Simulation summary

Q: What does optB86b-vdW give for Hf3TiO8 (space group C222)?
A: The theoretical widest gap in the density of states around E_F is 2.947 eV and the theoretical E_LUMO − E_HOMO is 2.947 eV.

Q: What does GGA-PBEsol give for β-Si3N4?
A: The theoretical band-gap energy is 4.11 eV.
Experimentally, Si3N4 (amorphous) has a band gap of 5.0 eV (298 K).

Q: What does PBE+D3(BJ) give for Al3GaC2O2 (space group Pm)?
A: The formation energy is -0.98 eV per atom.

Q: What does GGA-PBEsol give for a neutral zinc vacancy defect in LiZn (space group P4/mmm) (32-atom simulation cell, Zn-rich chemical potentials)?
A: The formation energy E_f is 0.41 eV.

Task: estimate the PET-MAD-S 1.6 (machine-learned potential) result for Na2VBiO6 (space group R3).
Answer: Hill shear modulus 36.83 GPa, VRH Young's modulus 95.43 GPa, elastic stiffness coefficient c11 184.0 GPa, elastic stiffness coefficient c12 92.09 GPa, elastic stiffness coefficient c13 30.66 GPa and elastic stiffness coefficient c33 93.11 GPa

Task: estimate the GGA-PBE result for ordered Sc0.6Al0.4N(100) (space group C2/m) (13.9 Å thick).
Answer: EA 3.52 eV

Q: What does DFT-LDA give for Li2TaNbO6 (space group R3)?
A: The theoretical widest gap in the density of states around E_F is 3.367 eV and the theoretical E_LUMO − E_HOMO is 3.367 eV.

Q: What does PBE+D3(BJ) give for the (010) surface of GaAlN2 (space group Pmc21) (16.3 Å film)?
A: The E_vac − E_VBM is 5.83 eV.

Task: estimate the GGA-PBE result for the (10-10) surface of HfN (space group P63/mmc) (5.4 Å film) (remark: doubtful).
Answer: work function 3.77 eV
In the lab, HfN (Fm-3m) shows a work function of 3.7 eV.

Task: estimate the GGA-PBE result for zinc-blende HfC.
Answer: volume 16.0 Å3/atom

Task: estimate the SevenNet-l3i5 (machine-learned potential) result for Ge4SSeTe2 (space group Pmm2).
Answer: volume 26.1 Å3/atom

Q: What does PET-OMat-S (machine-learned potential) give for substitutional lead in fcc Cu (1/27 substitution)?
A: The substitutional energy is 1.43 eV.

Task: estimate the GGA-PBEsol result for a neutral Ta vacancy in a sheet of TaSe2 (36-atom cell, Ta-rich) (remark: doubtful: it includes the strain energy of another functional's geometry).
Answer: formation energy E_f 4.82 eV

Task: estimate the GGA-PBEsol result for the (100) surface of MoAs2 (space group C2/m) (7.9 Å film).
Answer: electronic density of states near the Fermi level (within about 0.2 eV) 0.653 states/eV per atom

Q: What does SCAN give for a (11-20)-oriented film of InN (thickness of about 7 Å, with substitution of the outermost In by Ga)?
A: The theoretical band-gap energy is 1.02 eV.

Q: What does GGA-PBE give for a freestanding sheet of As2Se3?
A: The EA is 4.52 eV.

Q: What does GGA-PBE give for a neutral silicon vacancy defect (4-fold site) in ordered Ge1.5Si1.5N4 (space group Imm2) (cell size N_atoms = 28)?
A: The theoretical widest gap in the density of states around E_F is 1.656 eV and the theoretical E_LUMO − E_HOMO is 0.000 eV.

Q: What does rVV10 give for a neutral Ge-on-Sb antisite in Ge2SbGaTe5 (space group P3m1) (36-atom cell)?
A: The electronic density of states near the Fermi level (within about 0.4 eV) is 0.389 states/eV per atom.

Q: What does GGA-PBE give for 4H-ZnS(10-10) (16.7 Å thick)?
A: The nearest-neighbor distance averaged over all atoms is 2.307 Å, the distance between the top and bottom atomic planes of the slab is 15.98 Å and the shortest interatomic distance d_min is 2.184 Å.

Task: estimate the PBE+D3(BJ) result for a freestanding sheet of Au2WS4 (space group P-42m) (3-layer slab).
Answer: EA 4.26 eV

Q: What does SevenNet-l3i5 (machine-learned potential) give for B2PN (space group Pmc21)?
A: The energy relative to the composition-weighted average of BN and BP in their P63mc forms is 454.1 meV/atom.

Task: estimate the DFT-LDA result for a neutral germanium-on-lead antisite (site 2 of 3) in Pb3GeSi3C5 (space group P3m1) (36-atom cell, chemical potentials of the pure elements) (remark: doubtful: it includes the strain energy of another functional's geometry).
Answer: formation energy E_f -1.40 eV

Task: estimate the r2SCAN+D3(BJ)-ATM result for a neutral Th vacancy in ThRu3B2 (space group P6/mmm) (36-atom cell, from the pure elements) (remark: doubtful: it includes the strain energy of another functional's geometry).
Answer: formation energy E_f 3.40 eV

Q: What does r²SCAN give for the (11-20) surface of CdHgZn3S5 (space group R3m) (3.9 Å film) (remark: doubtful: it includes the strain energy of another functional's geometry)?
A: The specific surface energy is 0.33 J/m².